Computed values

HSE06 run on orthorhombic dicalcium aluminate (Ima2) finished: calculated maximum bandgap in the neighbourhood of the Fermi energy = 5.304 eV, calculated energy of the lowest unoccupied state relative to the highest occupied state = 5.304 eV
GW (G0W0 from HSE06) run on TlFeF6 (R-3), neutral F interstitial, 32-atom cell (remark: doubtful) finished: calculated maximum bandgap in the neighbourhood of the Fermi energy = 3.997 eV
HSE06 run on monoclinic InGa2Al2P5 (Cm), V_P⁰ center (next to 1 Al, 2 Ga and 1 In), 30-atom simulation cell (remark: doubtful: the cells may be in different spin or electronic states, so their differences needn't come from the stated change) finished: calculated maximum bandgap in the neighbourhood of the Fermi energy = 1.189 eV, total magnetization of the cell = 0.000 μB, largest local spin magnetic moment μ_spin = 0.000 μB
N12-SX run on triclinic K2Cd3SnP4 (P1), Ar_i⁰ center, 30-atom simulation cell finished: calculated maximum bandgap in the neighbourhood of the Fermi energy = 0.244 eV, calculated energy of the lowest unoccupied state relative to the highest occupied state = 0.244 eV
r²SCAN run on gittinsite (CaZrSi2O7), Sb_Si center, 1 of 6 replaced finished: calculated maximum bandgap in the neighbourhood of the Fermi energy = 1.869 eV, calculated energy of the lowest unoccupied state relative to the highest occupied state = 1.092 eV
SCAN0 run on monoclinic Pt4S3Se4Te (Cm) (remark: doubtful) finished: calculated maximum bandgap in the neighbourhood of the Fermi energy = 0.986 eV, calculated energy of the lowest unoccupied state relative to the highest occupied state = 0.986 eV
r²SCAN run on orthorhombic CaPb4S5 (Immm) finished: calculated maximum bandgap in the neighbourhood of the Fermi energy = 1.134 eV, calculated energy of the lowest unoccupied state relative to the highest occupied state = 1.134 eV
PBE0 run on delta′-strontium metasilicate, B_Si center (site 1 of 2), 1 of 8 replaced finished: calculated maximum bandgap in the neighbourhood of the Fermi energy = 3.681 eV, calculated energy of the lowest unoccupied state relative to the highest occupied state = 3.445 eV, total magnetization of the cell = 1 μB, largest local spin magnetic moment μ_spin = 0.387 μB
PBEsol run on cubic MgZrRhIn (F-43m), Mg_Zr⁰ center, 32-atom simulation cell (remark: doubtful: the moment doesn't fit the electron count, so bands are partly filled on this k-mesh) finished: calculated maximum bandgap in the neighbourhood of the Fermi energy = 0.386 eV, calculated energy of the lowest unoccupied state relative to the highest occupied state = 0.000 eV
HSE06 run on LiBr (F-43m) finished: calculated maximum bandgap in the neighbourhood of the Fermi energy = 6.199 eV, calculated energy of the lowest unoccupied state relative to the highest occupied state = 6.199 eV [measured: LiBr (rock salt, Fm-3m): band gap 7.6 eV (mostly low-temperature values)]
CAM-B3LYP run on orthorhombic Pb3SnTe4 (Cmmm) finished: calculated maximum bandgap in the neighbourhood of the Fermi energy = 2.917 eV, calculated energy of the lowest unoccupied state relative to the highest occupied state = 2.917 eV
DSH run on triclinic AgHg2I5 (P1), I_i⁰ center, 32-atom simulation cell finished: calculated maximum bandgap in the neighbourhood of the Fermi energy = 1.609 eV, total magnetization of the cell = 1 μB, largest local spin magnetic moment μ_spin = 0.283 μB
PBEsol run on tetragonal Hf3GeO8 (I-42m), Si_Ge center, 1 of 4 replaced finished: calculated maximum bandgap in the neighbourhood of the Fermi energy = 4.522 eV, calculated energy of the lowest unoccupied state relative to the highest occupied state = 4.522 eV
HISS run on orthorhombic lanthanum yttrium oxide (Pnma), Lu_La center, 12.5% Lu doping finished: calculated maximum bandgap in the neighbourhood of the Fermi energy = 7.128 eV, calculated energy of the lowest unoccupied state relative to the highest occupied state = 7.128 eV
evGW0@r2SCAN run on orthorhombic magnesium tetraboride (Pnma), Co_B center (4-fold site), 1 of 32 replaced finished: calculated maximum bandgap in the neighbourhood of the Fermi energy = 0.761 eV, calculated energy of the lowest unoccupied state relative to the highest occupied state = 0.761 eV
HSE06 run on Sb4SSeTe4, V_Sb⁰ center (site 2 of 4) in a sheet, 20-atom simulation cell finished: calculated maximum bandgap in the neighbourhood of the Fermi energy = 0.793 eV, calculated energy of the lowest unoccupied state relative to the highest occupied state = 0.000 eV
HSE06 run on hexagonal BaGaBO3F2 (P6_3/m) finished: calculated maximum bandgap in the neighbourhood of the Fermi energy = 7.142 eV, calculated energy of the lowest unoccupied state relative to the highest occupied state = 7.142 eV
GW (G0W0 from r2SCAN) run on monoclinic Ni2VPO7 (Cm) finished: calculated maximum bandgap in the neighbourhood of the Fermi energy = 3.523 eV, calculated energy of the lowest unoccupied state relative to the highest occupied state = 3.523 eV
HSE06 run on CuHg2AlSe4 (I-4), Cd substituting for Hg (site 1 of 2), 1 in 8 finished: calculated maximum bandgap in the neighbourhood of the Fermi energy = 0.941 eV, calculated energy of the lowest unoccupied state relative to the highest occupied state = 0.941 eV
HSE06 run on orthorhombic barium titanate (C222_1), Na_Ba center (site 2 of 2), 1 of 6 replaced (remark: doubtful) finished: calculated maximum bandgap in the neighbourhood of the Fermi energy = 1.833 eV [measured: undoped BaTiO3 (tetragonal, P4mm): band gap 3.2 eV]
HSE06+D3(BJ) run on trigonal Sn3PtS5Se3 (P3m1), Pb_Sn center (site 2 of 3), 1 of 9 replaced finished: calculated maximum bandgap in the neighbourhood of the Fermi energy = 0.647 eV, calculated energy of the lowest unoccupied state relative to the highest occupied state = 0.647 eV
r2SCAN+D4 run on RbLiBr2 (Immm), neutral Li interstitial, 40-atom cell finished: calculated maximum bandgap in the neighbourhood of the Fermi energy = 4.945 eV, calculated energy of the lowest unoccupied state relative to the highest occupied state = 0.000 eV
optB86b-vdW run on triclinic Ba4BO7 (P1), two solute atoms far from each other finished: calculated maximum bandgap in the neighbourhood of the Fermi energy = 2.007 eV, calculated energy of the lowest unoccupied state relative to the highest occupied state = 0.000 eV
r2SCAN0 run on inverse spinel copper(II) gallate (Imma) finished: calculated maximum bandgap in the neighbourhood of the Fermi energy = 4.325 eV, calculated energy of the lowest unoccupied state relative to the highest occupied state = 4.325 eV, largest local spin magnetic moment μ_spin = 0.801 μB [measured: CuGa2O4 (amorphous): optical gap 3.59 eV (film, as-deposited by RF sputtering, not crystallized, Tauc plot)]